We ran HSE06 on a neutral P vacancy in AlPO4 [I-4] (under -1.5% of biaxial strain in the (001) plane, 48-atom cell) and found that its computed gap between filled and empty levels is 2.958 eV, its net spin moment of the cell is 5 μB and its largest spin moment on one atom is 1.054 μB.
When V_Y× in hexagonal YN [P6_3/mmc, no. 194] (calculated in a cell of 48 atoms) is calculated with r²SCAN+D3(BJ)-ATM (remark: doubtful: the moment doesn't fit the electron count, so bands are partly filled on this k-mesh), the net spin moment of the cell is 2.717 μB and the largest spin moment on one atom is 0.247 μB.
We ran MACE-MPA-0 (machine-learned potential) on Hf_Y in cubic Y3SiN4Br [P-43m, no. 215] (1 out of 12) and found that its substitution energy is 0.4 eV.
When a (001) slab of PtSn4-type Sn4Ir (t_film = 12.6 Å) is calculated with rev-vdW-DF2 (remark: doubtful: it includes the strain energy of another functional's geometry), the surface energy is 1.0 J/m².
When monoclinic Mo2WS6 [Cm, no. 8] is calculated with HSE06@PBE, the computed smallest direct gap is 1.466 eV.
We ran PBE on a (001) slab of monoclinic ordered Ge0.5Si0.5O2 [P2_1, no. 4] (t_film = 14.3 Å) and found that its mean distance to the nearest neighbour is 1.667 Å, its distance between the film's outermost nuclei is 13.95 Å and its shortest distance between two atoms is 1.634 Å.
When orthorhombic ordered In0.5Al0.5N [Pmc2_1, no. 26] is calculated with PBE, the lattice constant a is 3.321 Å, the lattice constant b is 5.812 Å, the lattice constant c is 5.421 Å, the density is 5.391 g/cm³, the mean distance to the nearest neighbour is 1.973 Å and the shortest distance between two atoms is 1.899 Å.
When a (100) slab of tetragonal ordered PbS0.5Se0.5 [P4/nmm, no. 129] (t_film = 4.3 Å) is calculated with PBEsol, the mean distance to the nearest neighbour is 2.757 Å, the distance between the film's outermost nuclei is 2.134 Å and the shortest distance between two atoms is 2.707 Å.
When a vanadium atom occupying a tungsten lattice site in cubic WNa2O4 (1 out of 4) is calculated with PBE, the lattice constant a is 9.215 Å, the mean distance from the doped site to its 4 nearest neighbours is 1.732 Å and the change in volume per atom is -1.109 %.
We ran r²SCAN on MgSe2 [P63/mmc] and found that its density of states within about 0.4 eV of the Fermi level is 0.103 states/eV per atom.
We ran PET-OMAD-S (machine-learned potential) on V_Pt× (site 3 of 3) in trigonal Pt3S2Se4 [P3m1, no. 156] (36-atom supercell, elemental reference states) (remark: doubtful: it includes the strain energy of another functional's geometry) and found that its defect formation energy is 3.6 eV.
We ran RPBE on a sheet of BiSbTeSe2 (remark: doubtful) and found that its ionization potential is 5.4 eV.
We ran PBE on a neutral S vacancy (site 4 of 4) in Cd3S2Se [P3m1] (36-atom cell, from the pure elements) and found that its defect formation energy is 2.7 eV.
We ran rev-vdW-DF2 on CdHgZn3S5 [R3m] and found that its hole mass (harmonic mean over directions) is 0.332 m_e.
When Y substituting for Ca in CsCaCl3 [Cmmm] (under -1.5% of biaxial strain in the (110) plane (on the ordered crystal's own axes), 25% Y) is calculated with PBE, the net spin moment of the cell is 1 μB and the largest spin moment on one atom is 0.351 μB.
When an atomically thin sheet of hexagonal BAs [P6_3/mmc, no. 194] (thickness of 2 layers) is calculated with rev-vdW-DF2, the electron affinity is 4.8 eV.